| Compound | System | Functional | Remark | Single-point removal energy of neutral Br with no geometry optimization [eV] |
|---|---|---|---|---|
| initially bare Ge(100), with buckled dimers (p(2×2)), then modified (added Br: 3.1 per nm²) | recoil ejection of Br from the surface, kick along the outward normal to the Br atom, which has 1 Br-Ge bond to the surface and is outermost, 1.28 nm² cell at 0 K | r2SCAN | this method missed its lab check on differences between elements' cohesive energies | 3.22 |